Within r²SCAN, tetragonal Nb3Rh2Pt [P4/mmm, #123] is found to have a mean Bader charge (Nb) of 1.06 e, a mean Bader charge (Rh) of -1.03 e and a mean Bader charge (Pt) of -1.12 e.
Within r2SCAN+rVV10, triclinic La10Tc2Br15 [P-1, #2] is found to have a mean Bader charge (La) of 1.52 e, a mean Bader charge (Tc) of -2.01 e and a mean Bader charge (Br) of -0.74 e.
KZnMnBr5 [C2/c] was studied in r2SCAN+U+rVV10, where its mean Bader charge (K) equals 0.86 e, its mean Bader charge (Zn) equals 1.03 e, its mean Bader charge (Mn) equals 1.37 e and its mean Bader charge (Br) equals -0.65 e.
monoclinic C10H18P2Pb [C2/c, #15] was studied in r2SCAN+rVV10, where its mean Bader charge (Pb) equals 0.73 e, its mean Bader charge (C) equals -0.28 e, its mean Bader charge (P) equals 1.01 e and its mean Bader charge (H) equals 0.00 e.
Within r2SCAN+U, BaMnMoO6 [P312] is found to have a mean Bader charge (Ba) of 1.72 e, a mean Bader charge (Mn) of 2.01 e, a mean Bader charge (Mo) of 2.91 e and a mean Bader charge (O) of -1.11 e.
trigonal MgFeTeO6 [P312, #149] was studied in r2SCAN+U, where its mean Bader charge (Mg) equals 1.79 e, its mean Bader charge (Fe) equals 1.98 e, its mean Bader charge (Te) equals 3.44 e and its mean Bader charge (O) equals -1.20 e.
tetragonal ScMg2Zn3 [P4/mmm, #123] was studied in r²SCAN, where its mean Bader charge (Sc) equals 1.37 e, its mean Bader charge (Mg) equals 1.53 e and its mean Bader charge (Zn) equals -1.48 e.
monoclinic YAlGeO5 [C2/c, #15] was studied in r²SCAN, where its mean Bader charge (Y) equals 2.29 e, its mean Bader charge (Al) equals 2.60 e, its mean Bader charge (Ge) equals 2.44 e and its mean Bader charge (O) equals -1.47 e.